According to G0W0 with the Bethe-Salpeter equation (from r2SCAN), RbYO2 [R-3m] (remark: estimated for the indirect exciton, with the direct one at 5.62 eV) has a calculated optical gap by G0W0 and the Bethe-Salpeter equation of 5.45 eV.